First-principles data

formula  symmetry  system  theory  remark  result
La₂ScGaO₆  #14  neutral O vacancy (V_O), oxygen chemical potential at its upper limit  DFT-r2SCAN  -  E_f 6.09 eV
W2NCl9  P21/c  -  DFT-HSE06  -  calculated bandgap 2.49 eV
Bi₂FeO₆  #150  (01-11) surface  r²SCAN+U+rVV10  -  γ_surf 0.85 J/m²
In₂BiTe  #123  -  r²SCAN+rVV10  -  shear elastic modulus 25 GPa; modulus of elasticity in tension 64 GPa
Hf₅Ge₃  #193  -  DFT-PBEsol  -  magnetic moment per atom 0.00 μB per atom
WMoSi4  P4/mmm  (110) surface  RPBE  on (110), next to W  RPBE activation energy for N₂ dissociation from the gas phase 0.90 eV
ordered Mg₀.₀₆₂₅Zn₀.₉₃₇₅VO₃  #1  -  r²SCAN+U  -  cell volume per atom 10.8 Å³ per atom
Ba4Sb4Te11  Pnnm  -  DFT-HSE06  -  calculated minimum direct band gap 1.18 eV
SrIn3  P63/mmc  (20-21) surface  r²SCAN+rVV10  -  WF 3.53 eV
Bi4SiTe7  P-3m1  -  DFT-HSE06  -  calculated bandgap 0.93 eV
Nb₄O₅  #137  -  DFT-r2SCAN  -  B0 247 GPa
tungsten aluminum boride MAB phase  -  (010) surface  the study of adsorption in BEEF-vdW (on RPBE's structures)  -  σ_BEEF-vdW(ΔE_ads(H)) 0.14 eV; BEEF-vdW ensemble standard deviation of the CO adsorption energy 0.31 eV; BEEF-vdW ensemble uncertainty in the adsorption energy difference between H and CO 0.25 eV